First-principles data

r2SCAN run on Co4AgSe8 (space group F-43m, #216) finished: distance between the nearest cobalt and selenium atoms = 2.36 Å, distance between the nearest silver and selenium atoms = 2.48 Å
r²SCAN+rVV10 run on C13H9N3O6S2 (space group P-1, #2) finished: distance between the nearest carbon and hydrogen atoms = 1.08 Å, distance between the nearest oxygen and nitrogen atoms = 1.22 Å, C–C nearest-neighbor distance = 1.37 Å, distance between the nearest carbon and sulfur atoms = 1.72 Å
r2SCAN run on Ir6WV3 (space group P21/m, #11) finished: distance between the nearest vanadium and iridium atoms = 2.63 Å, Ir–Ir nearest-neighbor distance = 2.66 Å, distance between the nearest vanadium and tungsten atoms = 2.69 Å
r2SCAN run on GaPt2Mg3 (space group Ibam, #72) finished: distance between the nearest platinum and gallium atoms = 2.53 Å, distance between the nearest magnesium and platinum atoms = 2.68 Å
r2SCAN run on La2Au4Ge3Sb (space group P-4m2) finished: distance between the nearest gold and germanium atoms = 2.48 Å, distance between the nearest gold and antimony atoms = 2.77 Å, distance between the nearest lanthanum and germanium atoms = 3.38 Å
r2SCAN run on Y3ScZn2 (space group Pmc21) finished: distance between the nearest yttrium and zinc atoms = 2.84 Å, distance between the nearest scandium and zinc atoms = 2.89 Å
r²SCAN+rVV10 run on HgCs2Te (space group Fm-3m, #225) finished: distance between the nearest cesium and mercury atoms = 3.83 Å, distance between the nearest cesium and tellurium atoms = 3.83 Å
r²SCAN+rVV10 run on Ca2AsP (space group P-6m2) finished: P–P nearest-neighbor distance = 2.33 Å, As–As nearest-neighbor distance = 2.58 Å, distance between the nearest calcium and phosphorus atoms = 2.86 Å, distance between the nearest calcium and arsenic atoms = 2.92 Å